DFT results

milotaite (PdSbSe)
functional: GGA-PBEsol
phonon-limited electrical resistivity at 300 K in the lowest-resistivity direction: 37.87 μΩ cm
ratio of the resistivity along the least conductive direction to that along the most conductive: 1.00
phonon-limited electrical resistivity at 77 K from the Ziman formula: 6.78 μΩ cm
relative temperature coefficient of the electron-phonon resistivity, d(ln ρ)/dT, at 300 K: 0.353 % per K
Drude scattering time τ at 300 K: 12.4 fs
DFT-PBEsol intraband plasma frequency: 3.23 eV

Y2Rh3Sn5 in Cmc21
functional: GGA-PBEsol
phonon-limited electrical resistivity at 300 K in the lowest-resistivity direction: 18.91 μΩ cm
ratio of the resistivity along the least conductive direction to that along the most conductive: 9.26
phonon-limited electrical resistivity at 77 K from the Ziman formula: 7.89 μΩ cm
relative temperature coefficient of the electron-phonon resistivity, d(ln ρ)/dT, at 300 K: 0.350 % per K
Drude scattering time τ at 300 K: 12.0 fs
DFT-PBEsol intraband plasma frequency: 3.12 eV